First-principles data

CoAlGeO5 (Cc), no spin by r2SCAN -> shear modulus 138 GPa, Young's modulus 348 GPa
(211)-oriented orthorhombic intermetallic Hf<sub>2</sub>Zr<sub>4</sub>AgHg surface (Pmmm, orthorhombic) by r²SCAN+rVV10 -> work function 3.74 eV
triclinic AlB<sub>3</sub>Be<sub>6</sub>Ga<sub>8</sub>N<sub>24</sub>Si<sub>6</sub> (P1, triclinic) by HSEsol -> calculated band gap 5.90 eV
Al2TiTe4 (R3m), (0001) surface by r²SCAN+rVV10 -> ionization energy 3.24 eV
tetragonal FGaO (P4<sub>1</sub>2<sub>1</sub>2, tetragonal), spin-restricted by r²SCAN+rVV10 -> density 5.39 g/cm³, cohesive energy 4.70 eV/atom
(001)-oriented monoclinic lithium lutetium bismuth telluride Li<sub>2</sub>LuBiTe<sub>4</sub> surface (P2/m, monoclinic) by r²SCAN+rVV10 -> surface energy 0.34 J/m2
monoclinic BrO<sub>2</sub>V (P2<sub>1</sub>/m, monoclinic) by the study of doping limits (r²SCAN+rVV10, against HSE06's band edges) -> p-type doping limit above the valence-band top 0.93 eV, n-type doping limit below the conduction-band bottom -0.21 eV, lower doping limit -0.21 eV
(10-16)-oriented trigonal titanium carbide Ti<sub>3</sub>C surface (P-3m1, trigonal) by r2SCAN -> surface energy 2.05 J/m2
cubic calcium boride CaB<sub>6</sub> (Pm-3m, cubic) by r2SCAN -> density 2.46 g/cm³, energy above competing phases -142 meV/atom, states at Fermi level 0.02 per eV per atom; vs measured: density 2.45 g/cm³
(011)-oriented orthorhombic strontium nickel oxide SrNiO<sub>3</sub> surface (Pnma, orthorhombic), spin-restricted by r2SCAN -> ionization energy 4.47 eV
orthorhombic rubidium zirconium iodide Rb<sub>3</sub>Zr<sub>2</sub>I<sub>7</sub> (Pmma, orthorhombic) by r²SCAN+rVV10 -> density 4.67 g/cm³, energy above competing phases 55 meV/atom, cohesive energy 3.38 eV/atom
orthorhombic BCsNa<sub>2</sub>O<sub>3</sub> (Pmmn, orthorhombic) by r2SCAN -> net moment 0.00 μB/atom
Yb2Ta7C8 (P-3m1) by r2SCAN -> density 13.33 g/cm³, energy above competing phases 50 meV/atom, cohesive energy 7.72 eV/atom, states at Fermi level 0.43 per eV per atom
monoclinic calcium titanium vanadium oxide Ca<sub>2</sub>TiVO<sub>6</sub> (P2<sub>1</sub>/c, monoclinic) by HSE06 -> energy of formation -3.08 eV/atom
Re3B (C2/m), no spin by r2SCAN -> energy of formation -0.23 eV/atom
Ca4Ga7AlO16 (Pm) by HSE06 -> calculated band gap with spin-orbit coupling 5.35 eV
trigonal HfHo<sub>2</sub>Os<sub>2</sub>Re<sub>6</sub>Sc (P3m1, trigonal) by r2SCAN -> density 16.20 g/cm³, energy above competing phases 23 meV/atom, states at Fermi level 0.83 per eV per atom
As2Te3 (P-31c) by r²SCAN+rVV10 -> net moment 0.00 μB/atom
(112)-oriented orthorhombic niobium iron cobalt silicide Nb<sub>2</sub>Fe<sub>2</sub>CoSi surface (Cmcm, orthorhombic) by r2SCAN -> work function 3.89 eV
monoclinic BaGeO<sub>3</sub> (P2<sub>1</sub>/c, monoclinic) by r2SCAN -> bulk modulus 60 GPa
tetragonal silver platinum oxide Ag<sub>3</sub>Pt<sub>3</sub>O<sub>8</sub> (P4<sub>1</sub>2<sub>1</sub>2, tetragonal) by r2SCAN -> volume 13.2 Å³/atom
orthorhombic potassium aluminum tantalum telluride KAlTa<sub>4</sub>Te<sub>4</sub> (C222, orthorhombic) by r²SCAN+rVV10 -> energy of formation -0.52 eV/atom
hexagonal hafnium aluminum carbide Hf<sub>2</sub>Al<sub>3</sub>C<sub>4</sub> (P6<sub>3</sub>/mmc, hexagonal) by r2SCAN -> bulk modulus 207 GPa
(0001)-oriented rhombohedral strontium tin telluride SrSnTe<sub>2</sub> surface (R-3m, rhombohedral) by r²SCAN+rVV10 -> surface energy 0.39 J/m2